Sr2CoIn2O6 (space group C2/m) / WC / total magnetic moment per atom 0.28 Bohr magnetons per atom
TaRhCo4 (space group F-43m) / mBEEF / total magnetic moment per atom 1.11 Bohr magnetons per atom
MnFe2CoNi (space group Fmm2), +2% [010] uniaxial strain, lateral dimensions fixed / vdW-DF2 / total magnetic moment per atom 1.42 Bohr magnetons per atom
VSeS (space group R-3m) / MS-B86bl / total magnetic moment per atom 0.30 Bohr magnetons per atom
Na3Mn2BiO6 (space group C2) / r²SCAN / total magnetic moment per atom 0.00 Bohr magnetons per atom
Mg2MnN3 (space group P-1), uniaxial [001] strain of -1% / HSE / total magnetic moment per atom 0.00 Bohr magnetons per atom
LaMnNP (space group P4/nmm), spins alternating (110) planes / rev-vdW-DF2+SOC / total magnetic moment per atom 0.00 Bohr magnetons per atom
Fe4PtNi3 (space group C2/m) / r²SCAN / total magnetic moment per atom 1.72 Bohr magnetons per atom
BaFeRhO6 (space group P312), at 4.5 GPa / PBEsol+SOC (remark: doubtful) / total magnetic moment per atom 0.12 Bohr magnetons per atom
Fe2Pt3Ni2 (space group I4mm) / r²SCAN / total magnetic moment per atom 1.21 Bohr magnetons per atom
D03 Mn3Ga / GGA-PBEsol / total magnetic moment per atom 0.01 Bohr magnetons per atom; vs experiment: Mn3Ga (cubic D0_3, Fm-3m): saturation moment per atom 0.133 μB (film, 300 K, on V-buffered MgO, possible atomic disorder)
Fe5Pt4Ni (space group Pmmm), (001) biaxial strain, ε = +2.4% / HSE / total magnetic moment per atom 1.88 Bohr magnetons per atom
CrRhPd6 (space group P4/mmm), -2% biaxial strain in the (110) plane / r2SCAN+rVV10 (remark: doubtful) / total magnetic moment per atom 0.00 Bohr magnetons per atom
UGe2 (uranium digermanide) (space group Cmmm), ε_biax = +4.5% in the (100) plane, all other strains zero / GGA-PBEsol / total magnetic moment per atom 0.63 Bohr magnetons per atom; vs experiment: unstrained UGe2 (Cmmm): saturation moment per atom 0.48 μB (spontaneous moment from magnetization)
Mn3Pt (space group Pm-3m) / rMS-RPBEl (remark: not the ground state) / total magnetic moment per atom 0.82 Bohr magnetons per atom
SrFeSn2Ge (space group I4mm) / r²SCAN / total magnetic moment per atom 0.36 Bohr magnetons per atom
VCrIr6 (space group P4/mmm) / DFT-LDA / total magnetic moment per atom 0.15 Bohr magnetons per atom
Hf3VS8 (space group R-3m) / GGA-PBEsol / total magnetic moment per atom 0.08 Bohr magnetons per atom
CrFe5Zn2 (space group I4/mmm) / GGA-PBEsol (remark: doubtful) / total magnetic moment per atom 0.65 Bohr magnetons per atom
CoFeAs (space group P4/nmm) / r2SCAN+SOC / total magnetic moment per atom 0.80 Bohr magnetons per atom
Ti4NbCo5 (space group P4/mmm), at 12 GPa / rMS-RPBEl (remark: doubtful) / total magnetic moment per atom 0.35 Bohr magnetons per atom
W2VSnS8 (space group Imm2), ε_biax = -2.25% in the (010) plane, all other strains zero / HSE06+D3(BJ) (remark: doubtful: the cells may be in different spin or electronic states, so their differences needn't come from the stated change) / total magnetic moment per atom 0.11 Bohr magnetons per atom
CrPt9Cu2 (space group P4/mmm) / DFT-LDA / total magnetic moment per atom 0.20 Bohr magnetons per atom
TaIrCo6 (space group P4/mmm) / GGA-PBEsol / total magnetic moment per atom 0.54 Bohr magnetons per atom